Computed values

According to rev-vdW-DF2//r²SCAN+rVV10, the reaction Al(SCH3)* + F* + CH3SH(g) → Al(SCH3)2* + HF(g) at a top Al atom (originally bonded to 6 F) on sixfold-coordinated site on the α-AlF₃ (011̄2) surface (1.92 nm^2 surface supercell) (remark: not checked against measurements) has a reaction energy of ligand uptake of 0.70 eV.

According to rev-vdW-DF2//r²SCAN+rVV10, the reaction Zn* + F* + H(Me2amd)(g) → Zn(Me2amd)* + HF(g) (Me2amd = N,N'-dimethylacetamidinate) at the added Zn atom (originally bonded to 5 F) on ZnF₂(110) slab with one more ZnF₂ unit (1.65 nm^2 surface supercell) (remark: not checked against measurements) has a reaction energy of ligand uptake of -0.51 eV.

According to r²SCAN+rVV10, the reaction Zr* + THF(g) → Zr(THF)* at a top Zr atom (originally bonded to 6 F; already out on the surface, 6.4 Å from its lattice site) on fluorine-terminated m-ZrO₂(1̄11) with a F surface density of 18.0 nm⁻² (for a reconstructed variant of the surface, lateral cell area 1.33 nm²) (remark: not checked against measurements; includes a rearrangement of the surface; the surface has many rebuilt forms, and lower ones may exist; the surface is metastable, as it has a lower form) has a reaction energy of ligand uptake of -1.59 eV.

According to rev-vdW-DF2//r²SCAN+rVV10, the reaction Zr* + F* + CF3COOH(g) → Zr(CF3COO)* + HF(g) at the added Zr atom (originally bonded to 6 F) on β-ZrF4(100) with one added ZrF4 unit (1.54 nm² cell) (remark: not checked against measurements) has a reaction energy of ligand uptake of -0.31 eV.

At the HSE06-D3(BJ)//r²SCAN+rVV10 level, the reaction Li* + F* + CF3COOH(g) → Li(CF3COO)* + HF(g) at a top Li atom (originally bonded to 5 F) on LiF (100) (1.18 nm^2 surface supercell) (remark: not checked against measurements) shows a reaction energy of ligand uptake of 0.19 eV.

According to rev-vdW-DF2//r²SCAN+rVV10, the reaction Sc(py)* + pyridine(g) → Sc(py)2* (py = pyridine) at a top Sc atom (originally bonded to 6 F) on hexacoordinate site on the (100) face of ScF₃ (1.62 nm^2 surface supercell) (remark: not checked against measurements; a state may be metastable) has a reaction energy of ligand uptake of -1.04 eV.

According to rev-vdW-DF2//r²SCAN+rVV10, the reaction Pd* + Cl* + CH3OH(g) → Pd(OCH3)* + HCl(g) at a top Pd atom (originally bonded to 4 Cl) on (110) facet of α-PdCl₂ (1.55 nm^2 surface supercell) (remark: not checked against measurements) has a reaction energy of ligand uptake of 0.56 eV.

At the r²SCAN+rVV10 level, the reaction Fe(CH3)2* + F* + CH4(g) → Fe(CH3)3* + HF(g) at a top Fe atom (originally bonded to 5 F) on FeF₃(011̄2), fivefold site (1.33 nm^2 surface supercell) (remark: not checked against measurements; a state may be metastable; its electronic state is in doubt) shows a reaction energy of ligand uptake of 2.11 eV.

According to rev-vdW-DF2//r²SCAN+rVV10, the reaction ZrH2* + F* + SiH4(g) → ZrH3* + SiH3F(g) at the added Zr atom (originally bonded to 6 F) on β-ZrF₄(100) + 1 ZrF₄ unit (1.54 nm^2 surface supercell) (remark: not checked against measurements) has a reaction energy of ligand uptake of 0.82 eV.

According to HSE06-D3(BJ)//r²SCAN+rVV10, the reaction Co* + N2H4(g) → Co(N2H4)* at the added Co atom (originally bonded to 4 Cl) on CoCl₂(101̄4) slab with one more CoCl₂ unit (1.49 nm^2 surface supercell) (remark: not checked against measurements) has a reaction energy of ligand uptake of -2.03 eV.

At the rev-vdW-DF2//r²SCAN+rVV10 level, the reaction GaCl3* + en(g) → GaCl3(en)* (en = ethylenediamine) at a top Ga atom (originally bonded to 3 O) on pristine β-Ga₂O₃(010) (1.37 nm^2 surface supercell) (remark: not checked against measurements; a state may be metastable; the surface is metastable, as it has a lower form) shows a reaction energy of ligand uptake of -1.81 eV.

According to HSE06-D3(BJ)//r²SCAN+rVV10, the reaction Fe(CO)* + CO(g) → Fe(CO)2* at a top Fe atom (originally bonded to 5 Cl) on FeCl₂ (101̄4) (1.50 nm^2 surface supercell) (remark: not checked against measurements; another spin state is close in energy) has a reaction energy of ligand uptake of 1.04 eV.

At the rev-vdW-DF2//r²SCAN+rVV10 level, the reaction Ni(tfac)* + Htfac(g) → Ni(tfac)2* + 0.5 H2(g) (tfac = trifluoroacetylacetonate) at the added Ni atom (originally bonded to 3 Ni) on Ni(111) with a single adatom (1.30 nm^2 surface supercell) (remark: not checked against measurements; crowded by its periodic images) shows a reaction energy of ligand uptake of -1.48 eV.

At the RPBE//r²SCAN+rVV10 level, the reaction Cd* + F* + Sn(acac)2(g) → Cd(acac)* + SnF(acac)(g) at a top Cd atom (originally bonded to 7 F) on CdF₂ (111) (1.50 nm^2 surface supercell) (remark: not checked against measurements) shows a reaction energy of ligand uptake of 0.63 eV.

According to ωB97M-V//r²SCAN+rVV10, the reaction Sr* + CO(g) → Sr(CO)* at a top Sr atom (originally bonded to 7 F) on SrF₂ (111) (1.29 nm^2 surface supercell) (remark: not checked against measurements) has a reaction energy of ligand uptake of -0.21 eV.

At the rev-vdW-DF2//r²SCAN+rVV10 level, the reaction LaCl3* + CO(g) → LaCl3(CO)* at a top La atom (originally bonded to 6 O) on La₂O₃(0001) (hexagonal, bare surface) (1.20 nm^2 surface supercell) (remark: not checked against measurements; a state may be metastable) shows a reaction energy of ligand uptake of -0.04 eV.